Formula	Space group	System	Theory	Remark	HSE06-calculated hole mass m_h along the highest-mass direction [m_e]
tetragonal germanium disulphide	#137	carriers: holes	HSE06 hybrid DFT	or more	50
orthorhombic Si10C9	#21	carriers: holes	HSE06 hybrid DFT	or more	50